Calculated properties

## Pca2₁ Hf0.5Zr0.5O2 with 12.5% Sc on cation sites, compensated by vacancies on 3.12% of O sites, (001) film at -2% biaxial strain, one quasi-random Hf14Zr14Sc4O62 cell, lowest unconstrained path found for polarization reversal in 32 formula units
r2SCAN+rVV10 results
remark: the polar phase is strongly distorted
transition-state cell volume normalised by the number of cation sites: 32.42 Å^3
calculated Eg (at the transition state): 4.25 eV

## wurtzite GaN with Sr on 25% of the cation sites and Zr on 25% of the cation sites, stress-free, one quasi-random Ga24Sr12Zr12N48 cell, uniform polarization reversal through the layered hexagonal structure
r2SCAN+rVV10 results
transition-state cell volume normalised by the number of cation sites: 28.37 Å^3
c/a ratio at the transition state: 1.274
calculated Eg (at the transition state): 1.49 eV

## w-ZnO:Ca with Ca at 25% of cation sites, (0001) film at 0% biaxial strain, one quasi-random Zn36Ca12O48 cell, lowest unconstrained path found for polarization reversal in 48 formula units
r2SCAN+rVV10 results
transition-state cell volume normalised by the number of cation sites: 26.03 Å^3
c/a ratio at the transition state: 1.570
calculated Eg (at the transition state): 1.86 eV

## polar orthorhombic (Pca21) ZrO2 with Pr on 6.25% of the cation sites and compensating vacancies on 1.56% of the O sites, stress-free, one quasi-random Zr30Pr2O63 cell, uniform polarization reversal with oxygen crossing the cation planes, through Pbcm
r2SCAN+rVV10 results
remark: 4f levels left out
transition-state cell volume normalised by the number of cation sites: 33.76 Å^3
calculated Eg (at the transition state): 3.75 eV

## w-BeO:Zn with Zn at 8.33% of cation sites, stress-free, one quasi-random Be44Zn4O48 cell, uniform polarization reversal through the layered hexagonal structure
r2SCAN+rVV10 results
transition-state cell volume normalised by the number of cation sites: 16.63 Å^3
c/a ratio at the transition state: 1.871
calculated Eg (at the transition state): 5.87 eV

## selenium-substituted Zn0.67Mg0.33O in the layered hexagonal structure held planar, with 8.33% of anion sites occupied by Se, stress-free, one quasi-random Zn32Mg16O44Se4 cell
r2SCAN+rVV10 results
cell volume divided by the number of cation sites: 23.96 Å^3
lattice parameter ratio c/a: 1.278

## hexagonal wurtzite GaN having Ca on 18.8% of its cation sites and compensating vacancies on 6.25% of its N sites, stress-free, one quasi-random Ga39Ca9N45 cell
r2SCAN+rVV10 results
cell volume divided by the number of cation sites: 24.56 Å^3
lattice parameter ratio c/a: 1.610
ū (cell-averaged internal parameter): 0.3891

## ZrO2 (polar orthorhombic, No. 29) doped with V on 12.5% of cation sites and N on 6.25% of anion sites, stress-free, one quasi-random Zr28V4O60N4 cell, lowest unconstrained path found for polarization reversal in 32 formula units
r2SCAN+rVV10 results
remark: the polar phase is strongly distorted; a more distorted form of the stress-free polar phase is lower
transition-state cell volume normalised by the number of cation sites: 33.90 Å^3
calculated Eg (at the transition state): 2.13 eV

## Al-doped antipolar orthorhombic Pbca Hf0.5Zr0.5O2 with 12.5% Al on the cation sites and 3.12% charge-compensating O vacancies on the O sites, clamped to the polar phase's (001) plane at -2% biaxial strain, in its own lowest orientation, one quasi-random Hf14Zr14Al4O62 cell
r2SCAN+rVV10 results
cell volume divided by the number of cation sites: 32.50 Å^3
mean biaxial stress (tension positive): 0.5 GPa

## polar orthorhombic ZrO2 (space group Pca2_1) with 3.12% of the cations replaced by Ca and 6.25% by Nb, stress-free, one quasi-random Zr29Nb2CaO64 cell, lowest unconstrained path found for polarization reversal in 32 formula units
r2SCAN+rVV10 results
transition-state cell volume normalised by the number of cation sites: 34.00 Å^3
calculated Eg (at the transition state): 3.69 eV

## layered hexagonal (held flat) Al0.75Sc0.25N with Zr on 6.25% of the cation sites and compensating vacancies on 2.08% of the cation sites, clamped to the wurtzite phase's (0001) plane at -1% biaxial strain, one quasi-random Al32Sc12Zr3N48 cell
r2SCAN+rVV10 results
cell volume divided by the number of cation sites: 20.77 Å^3
lattice parameter ratio c/a: 1.407
mean biaxial stress (tension positive): -26.6 GPa

## polar Pca2₁ HfO2 with anion-site C at 1.56% and charge-compensating O vacancies at 1.56% of the O sites, stress-free, Hf32CO62 cell, uniform polarization reversal with the polar and spacer layers swapping roles
r2SCAN+rVV10 results
remark: another path to the same state is lower
transition-state cell volume normalised by the number of cation sites: 35.26 Å^3
calculated Eg (at the transition state): 2.72 eV